| formula | space group | system | functional | remark | phonon thermal conductivity at 300 K and a defect density of 1 × 10¹⁷ cm⁻³ [W m-1 K-1] | κ$_{ph}$ (T = 300 K, n$_{def}$ = 1 × 10¹⁸ cm⁻³) [W m-1 K-1] | lattice thermal conductivity at 300 K for a defect concentration of 1 × 10¹⁹ cm⁻³ [W m-1 K-1] | phonon thermal conductivity at 300 K and a defect density of 1 × 10²⁰ cm⁻³ [W m-1 K-1] | lattice part of the thermal conductivity at 300 K with 1 × 10²¹ defects per cm³ [W m-1 K-1] |
|---|---|---|---|---|---|---|---|---|---|
| zinc-blende gallium monoarsenide | No. 216 | Zn replacing Ga (Zn$_{Ga}$), -1 charge state, excluding phonon scattering by free carriers | HSE06 (partly with r2SCAN force constants) + T-matrix and Boltzmann transport | the same calculation in r2SCAN missed its lab check on dopants that give free carriers; the defect's scattering is probably a little low; the change in the bonds probably reaches beyond the atoms calculated | 46.2 | 46.1 | 45.5 | 40.8 | 26.6 |